DFT results

Crystal; System; Functional; Remark; Bond dissociation energy at 0 K [eV]
the gas-phase dissociation MeOCH2CH2OMe → CH3OCH2CH2OCH2 + H; parent molecule: 1,2-dimethoxyethane; ωB97M-V//ωB97X-D3(BJ); not checked against measurements; 4.06
dissociation of gaseous PH₂(SiH₃) into PH₂ and SiH₃; -; PBE0-D3(BJ)//ωB97X-D3(BJ); not checked against measurements; 2.95